[r2SCAN + Kubo-Greenwood on PBEsol geometries] ruthenium monoaluminide (RuAl) (space group #221), Si randomly substituted for Al, 11.8 per 100 lattice sites, or 24% of the Al sites, atoms at rest, averaged over directions: residual resistivity = 4.4 μΩ cm, residual resistivity per defect concentration = 0.37 μΩ cm per % of sites
[LDA + Kubo-Greenwood on PBEsol geometries] titanium monosilicide (TiSi) (space group #62), randomly distributed C interstitials, 6.2 per 100 lattice sites, atoms at rest, averaged over directions (remark: not checked against measurements; may be somewhat high, as the method gives the perfect crystal a resistivity too; the host has few or slow carriers, so it may be off severalfold; the interstitials may not be on their most stable site): residual resistivity = 130 μΩ cm, residual resistivity per defect concentration = 21 μΩ cm per % of sites
[r2SCAN + Kubo-Greenwood on PBEsol geometries] dicobalt silicide (Co2Si) (space group #62), Co randomly substituted for Si, 3.1 per 100 lattice sites, or 9% of the Si sites, begun with parallel moments, atoms at rest, averaged over directions, two spin channels in parallel (remark: the extrapolation to zero broadening is over 20% unsure; may be somewhat high, as the method gives the perfect crystal a resistivity too; spin mixing could raise it; unreliable and perhaps mostly an artifact, as the method gives even the perfect crystal a sizable resistivity; the host has few or slow carriers, so it may be off severalfold; functionals differ widely on it; any ferromagnetism of this host is weak, and may not be real; this functional tends to overestimate metals' moments): residual resistivity = 57.1 μΩ cm, residual resistivity per defect concentration = 18 μΩ cm per % of sites
[r2SCAN + Kubo-Greenwood on PBEsol geometries] trinickel aluminide (Ni3Al) (space group #221), Ni randomly substituted for Al, 5.8 per 100 lattice sites, or 23% of the Al sites, begun with parallel moments, atoms at rest, averaged over directions, two spin channels in parallel (remark: the extrapolation to zero broadening is over 20% unsure; spin mixing could raise it; spin-orbit coupling, which is left out, would probably raise it; functionals differ widely on it; any ferromagnetism of this host is weak, and may not be real; this functional tends to overestimate metals' moments): residual resistivity = 25.4 μΩ cm, residual resistivity per defect concentration = 4.4 μΩ cm per % of sites
[LDA + Kubo-Greenwood on PBEsol geometries] V3Si (space group Pm-3n), randomly placed V atoms on Si sites, 6.2 per 100 lattice sites, or 25% of the Si sites, atoms at rest, averaged over directions (remark: may be somewhat high, as the method gives the perfect crystal a resistivity too): residual resistivity = 70.9 μΩ cm, residual resistivity per defect concentration = 11 μΩ cm per % of sites
[PBEsol + Kubo-Greenwood] W (space group Im-3m), randomly placed Re atoms on W sites, 6.0 per 100 lattice sites, atoms at rest, averaged over directions (remark: spin-orbit coupling, which is left out, would probably raise it): residual resistivity = 2.9 μΩ cm, residual resistivity per defect concentration = 0.48 μΩ cm per % of sites
[PBEsol + Kubo-Greenwood] Ru36Mo24N40 as a non-crystalline solid, melt-quenched, atoms at rest (remark: the same calculation in r2SCAN missed its lab check on glasses; some light atoms bonded to each other; not fully relaxed; a learned potential made the glass): residual resistivity = 187 μΩ cm
[r2SCAN + Kubo-Greenwood on PBEsol geometries] iridium (Ir) (space group #225), V randomly substituted for Ir, 12.0 per 100 lattice sites, atoms at rest, averaged over directions (remark: spin-orbit coupling, which is left out, would probably raise it): residual resistivity = 29.9 μΩ cm, residual resistivity per defect concentration = 2.5 μΩ cm per % of sites
[LDA + Kubo-Greenwood on PBEsol geometries] amorphous Co35W65, melt-quenched, begun with parallel moments, atoms at rest, two spin channels in parallel (remark: the same calculation in PBEsol missed its lab check on glasses; spin mixing could raise it; not fully relaxed; a learned potential made the glass): residual resistivity = 119 μΩ cm
[PBEsol + Kubo-Greenwood] Ru72Si18N10 as a non-crystalline solid, melt-quenched, atoms at rest (remark: the same calculation in r2SCAN missed its lab check on glasses; quenched so fast that a real film may be bonded otherwise; a learned potential made the glass): residual resistivity = 135 μΩ cm
[r2SCAN + Kubo-Greenwood on PBEsol geometries] molybdenum (Mo) (space group #229), W randomly substituted for Mo, 12.0 per 100 lattice sites, atoms at rest, averaged over directions (remark: the extrapolation to zero broadening is over 20% unsure; spin-orbit coupling, which is left out, would probably raise it): residual resistivity = 0.71 μΩ cm, residual resistivity per defect concentration = 0.059 μΩ cm per % of sites
[LDA + Kubo-Greenwood on PBEsol geometries] Al (space group Fm-3m), randomly placed Ru atoms on Al sites, 2.9 per 100 lattice sites, atoms at rest, averaged over directions: residual resistivity = 14.1 μΩ cm, residual resistivity per defect concentration = 4.9 μΩ cm per % of sites
[LDA + Kubo-Greenwood on PBEsol geometries] nickel disilicide (NiSi2) (space group #225), Pt randomly substituted for Ni, 2.9 per 100 lattice sites, or 9% of the Ni sites, atoms at rest, averaged over directions: residual resistivity = 12.2 μΩ cm, residual resistivity per defect concentration = 4.2 μΩ cm per % of sites
[r2SCAN + Kubo-Greenwood on PBEsol geometries] copper dialuminide (CuAl2) (space group #140), Nb randomly substituted for Al, 2.9 per 100 lattice sites, or 4% of the Al sites, atoms at rest, averaged over directions (remark: many defects may have changed form on relaxing): residual resistivity = 44.0 μΩ cm, residual resistivity per defect concentration = 15 μΩ cm per % of sites
[LDA + Kubo-Greenwood on PBEsol geometries] nickel monoaluminide (NiAl) (space group #221), Zn randomly substituted for Al, 25.0 per 100 lattice sites, or 50% of the Al sites, atoms at rest, averaged over directions: residual resistivity = 5.3 μΩ cm, residual resistivity per defect concentration = 0.21 μΩ cm per % of sites
[r2SCAN + Kubo-Greenwood on PBEsol geometries] cobalt monosilicide (CoSi) (space group #198), randomly distributed C interstitials, 3.1 per 100 lattice sites, begun with parallel moments, atoms at rest, averaged over directions, two spin channels in parallel (remark: not checked against measurements; spin mixing could raise it; unreliable and perhaps mostly an artifact, as the method gives even the perfect crystal a sizable resistivity; the host has few or slow carriers, so it may be off severalfold; the interstitials may not be on their most stable site; another site could change it twofold or more; this functional tends to overestimate metals' moments): residual resistivity = 428 μΩ cm, residual resistivity per defect concentration = 140 μΩ cm per % of sites